DFT results

[r2SCAN+rVV10] single platinum adatom at the B-type step edge, with its triangular microfacet, on copper (111) (remark: the adatom is metastable, as it's lower once it enters or rearranges the surface): distance to the nearest Cu atom at the step's foot = 2.46 Å, qB at the foot of the step = -0.57 e, magnitude of the Hirshfeld spin moment at the step's foot = 0.00 μ_B